When an O atom (bonded to 3 Ga at 1.84 to 1.96 Å) in low-density non-crystalline InGaZnO4 (mass density 4.75 g/cm³) (pristine structure from quench run 6) is calculated with r2SCAN (remark: such values missed their lab check; a learned potential made the glass), the oxygen-17 quadrupolar coupling C_Q is 5.22 MHz and the electric field gradient asymmetry parameter is 0.42.